First-principles data

| compound | system | functional | remark | result |
|---|---|---|---|---|
| hexagonal La₂O₃ | carbon substitutional on oxygen (C_{O}), μ_tot(q = +4) = 0 μB, μ_tot(q = +3) = 1 μB, q = +4 in a metastable atomic configuration | HISS | one charge is never the lowest (negative U); such values missed their lab check | emission width at 0 K (electron capture at charge +4) 0.51 eV |
| gas-phase protolysis Pt(MeCp)(CH3)(NH2)2 + NH3 → Pt(MeCp)(NH2)3 + CH4 | - | transition-state theory with Eckart tunneling on ωB97M-V//ωB97X-D3(BJ) | this method missed its lab check on rates | log10 of the rate constant in cm³ molecule⁻¹ s⁻¹ (100 °C, high-pressure limit) -41.6; log10 of the rate constant in cm³ molecule⁻¹ s⁻¹ (200 °C, high-pressure limit) -36.0; log10 of the rate constant in cm³ molecule⁻¹ s⁻¹ (300 °C, high-pressure limit) -32.2; log10 of the rate constant in cm³ molecule⁻¹ s⁻¹ (400 °C, high-pressure limit) -29.5 |